Computed values

According to r²SCAN+rVV10 shifted to the HSE06 gap, RbTl2TaSe4 (I-42m) has a refractive index in the long-wavelength limit of 2.51, a high-frequency dielectric constant ε_∞ of 6.32, a refractive index at 589 nm of 2.74, an optical birefringence (λ → ∞) of 0.218, a Δn at 589 nm of 0.285 and an Abbe number V_d of 8.2.
According to r²SCAN+rVV10 shifted to the HSE06 gap, CsTlAg2I4 (I222) has a refractive index in the long-wavelength limit of 2.13, a high-frequency dielectric constant ε_∞ of 4.52, a refractive index at 589 nm of 2.24, an optical birefringence (λ → ∞) of 0.139, a Δn at 589 nm of 0.156 and an Abbe number V_d of 13.
At the r²SCAN shifted to the HSE06 gap level, LiSrLaF6 (P3) shows a refractive index in the long-wavelength limit of 1.52, a high-frequency dielectric constant ε_∞ of 2.30, a refractive index at 589 nm of 1.52, an optical birefringence (λ → ∞) of 0.002, a Δn at 589 nm of 0.002 and an Abbe number V_d of 110.
According to r²SCAN+rVV10 shifted to the HSE06 gap, Fr2KBr3 (P-3m1) has a refractive index in the long-wavelength limit of 1.65, a high-frequency dielectric constant ε_∞ of 2.73, a refractive index at 589 nm of 1.68, an optical birefringence (λ → ∞) of 0.007, a Δn at 589 nm of 0.008 and an Abbe number V_d of 37.
At the r²SCAN+U+rVV10 shifted to the HSE06 gap level, Cs3Cd2MnBr9 (P-3m1) shows a refractive index in the long-wavelength limit of 1.92, a high-frequency dielectric constant ε_∞ of 3.70, a refractive index at 589 nm of 1.99, an optical birefringence (λ → ∞) of 0.001, a Δn at 589 nm of 0.002 and an absorption threshold for vertical transitions at α = 1 μm⁻¹ of 2.91 eV.
At the r²SCAN+U shifted to the HSE06 gap level, Sr5Fe4WO15 (C2/m) shows a refractive index in the long-wavelength limit of 3.25, a high-frequency dielectric constant ε_∞ of 10.5, a refractive index at 589 nm of 1.85, an optical birefringence (λ → ∞) of 0.780, a Δn at 589 nm of 0.363 and an absorption threshold for vertical transitions at α = 1 μm⁻¹ of 0.74 eV.
According to r²SCAN shifted to the HSE06 gap, Cu7P12S9Br7 (P63mc) has a refractive index in the long-wavelength limit of 2.45, a high-frequency dielectric constant ε_∞ of 6.02, a refractive index at 589 nm of 2.64, an optical birefringence (λ → ∞) of 0.179, a Δn at 589 nm of 0.253 and an absorption threshold for vertical transitions at α = 1 μm⁻¹ of 2.83 eV.
According to r²SCAN+rVV10 shifted to the HSE06 gap, RbTl2PbBr5 (Immm) has a refractive index in the long-wavelength limit of 2.05, a high-frequency dielectric constant ε_∞ of 4.21, a refractive index at 589 nm of 2.18, an optical birefringence (λ → ∞) of 0.104, a Δn at 589 nm of 0.121 and an Abbe number V_d of 10.
At the r²SCAN shifted to the HSE06 gap level, Na3US4 (P2/c) shows a refractive index in the long-wavelength limit of 2.21, a high-frequency dielectric constant ε_∞ of 4.87, a refractive index at 589 nm of 2.35, an optical birefringence (λ → ∞) of 0.138, a Δn at 589 nm of 0.182 and an absorption threshold for vertical transitions at α = 1 μm⁻¹ of 3.02 eV.
At the r²SCAN shifted to the HSE06 gap level, Mg2PdO4 (Imma) shows a refractive index in the long-wavelength limit of 2.21, a high-frequency dielectric constant ε_∞ of 4.90, a refractive index at 589 nm of 2.33, an optical birefringence (λ → ∞) of 0.167, a Δn at 589 nm of 0.181 and an absorption threshold for vertical transitions at α = 1 μm⁻¹ of 3.16 eV.
At the r²SCAN shifted to the HSE06 gap with spin–orbit coupling level, CsK2BiCl6 (C2/c) shows a refractive index in the long-wavelength limit of 1.82, a high-frequency dielectric constant ε_∞ of 3.33, a refractive index at 589 nm of 1.89, an optical birefringence (λ → ∞) of 0.023, a Δn at 589 nm of 0.027 and an Abbe number V_d of 17.
According to r²SCAN+rVV10 shifted to the HSE06 gap, NaCaAs (F-43m) has a refractive index in the long-wavelength limit of 2.47, a high-frequency dielectric constant ε_∞ of 6.09, a refractive index at 589 nm of 2.84, an absorption threshold for vertical transitions at α = 1 μm⁻¹ of 2.43 eV, a calculated onset–gap separation (E_onset − E_gap) of 0.08 eV and an absorption threshold for vertical transitions at α = 10 μm⁻¹ of 2.58 eV.
At the r²SCAN shifted to the HSE06 gap level, DyGaO3 (Pnma) shows a refractive index in the long-wavelength limit of 1.98, a high-frequency dielectric constant ε_∞ of 3.91, a refractive index at 589 nm of 2.00, an optical birefringence (λ → ∞) of 0.032, a Δn at 589 nm of 0.034 and an Abbe number V_d of 52.
According to r²SCAN+U shifted to the HSE06 gap, Na2MgMn2O6 (R-3) has a refractive index in the long-wavelength limit of 2.07, a high-frequency dielectric constant ε_∞ of 4.28, a refractive index at 589 nm of 2.16, an optical birefringence (λ → ∞) of 0.214, a Δn at 589 nm of 0.253 and an Abbe number V_d of 16.
At the r²SCAN shifted to the HSE06 gap level, SrPuIrO6 (P-31c) shows a refractive index in the long-wavelength limit of 2.55, a high-frequency dielectric constant ε_∞ of 6.50, a refractive index at 589 nm of 3.15, an optical birefringence (λ → ∞) of 0.684, a Δn at 589 nm of 1.318 and an absorption threshold for vertical transitions at α = 1 μm⁻¹ of 1.47 eV.
According to r²SCAN+rVV10 shifted to the HSE06 gap, C4H4CuN3O3 (Pnma) has a refractive index in the long-wavelength limit of 1.97, a high-frequency dielectric constant ε_∞ of 3.89, a refractive index at 589 nm of 2.22, an optical birefringence (λ → ∞) of 0.513, a Δn at 589 nm of 0.920 and an absorption threshold for vertical transitions at α = 1 μm⁻¹ of 2.42 eV.
At the r²SCAN+rVV10 shifted to the HSE06 gap level, C5H7ClNO4PZn (P21/c) shows a refractive index in the long-wavelength limit of 1.68, a high-frequency dielectric constant ε_∞ of 2.82, a refractive index at 589 nm of 1.71, an optical birefringence (λ → ∞) of 0.182, a Δn at 589 nm of 0.196 and an Abbe number V_d of 35.
According to r²SCAN+rVV10 shifted to the HSE06 gap, K3La3TiS8 (R-3m) has a refractive index in the long-wavelength limit of 2.26, a high-frequency dielectric constant ε_∞ of 5.12, a refractive index at 589 nm of 2.50, an optical birefringence (λ → ∞) of 0.213, a Δn at 589 nm of 0.330 and an absorption threshold for vertical transitions at α = 1 μm⁻¹ of 2.55 eV.
According to r²SCAN+rVV10 shifted to the HSE06 gap, C15H18Cl2O (C2) has a refractive index in the long-wavelength limit of 1.70, a high-frequency dielectric constant ε_∞ of 2.88, a refractive index at 589 nm of 1.73, an optical birefringence (λ → ∞) of 0.121, a Δn at 589 nm of 0.132 and an Abbe number V_d of 34.
According to r²SCAN+U shifted to the HSE06 gap, Co3Ti3Te2O16 (Cm) has a refractive index in the long-wavelength limit of 2.22, a high-frequency dielectric constant ε_∞ of 4.95, a refractive index at 589 nm of 2.41, an optical birefringence (λ → ∞) of 0.277, a Δn at 589 nm of 0.414 and an absorption threshold for vertical transitions at α = 1 μm⁻¹ of 1.73 eV.
According to r²SCAN+rVV10 shifted to the HSE06 gap, La2OSe2 (Pnma) has a refractive index in the long-wavelength limit of 2.47, a high-frequency dielectric constant ε_∞ of 6.09, a refractive index at 589 nm of 2.63, an optical birefringence (λ → ∞) of 0.147, a Δn at 589 nm of 0.197 and an absorption threshold for vertical transitions at α = 1 μm⁻¹ of 3.04 eV.
According to r²SCAN+rVV10 shifted to the HSE06 gap, Tl2Ag2HfTe4 (C2/m) has a refractive index in the long-wavelength limit of 3.65, a high-frequency dielectric constant ε_∞ of 13.3, a refractive index at 589 nm of 4.50, an optical birefringence (λ → ∞) of 0.427, a Δn at 589 nm of 0.755 and an absorption threshold for vertical transitions at α = 1 μm⁻¹ of 0.71 eV.
At the r²SCAN+rVV10 shifted to the HSE06 gap level, C6H14N8O4S2 (C2/c) shows a refractive index in the long-wavelength limit of 1.75, a high-frequency dielectric constant ε_∞ of 3.06, a refractive index at 589 nm of 1.79, an optical birefringence (λ → ∞) of 0.368, a Δn at 589 nm of 0.407 and an Abbe number V_d of 27.
According to r²SCAN+rVV10 shifted to the HSE06 gap, Cs2KTlBr6 (Fm-3m) has a refractive index in the long-wavelength limit of 1.81, a high-frequency dielectric constant ε_∞ of 3.28, a refractive index at 589 nm of 1.88, an absorption threshold for vertical transitions at α = 1 μm⁻¹ of 2.95 eV, a calculated onset–gap separation (E_onset − E_gap) of 0.35 eV and an absorption threshold for vertical transitions at α = 10 μm⁻¹ of 3.46 eV.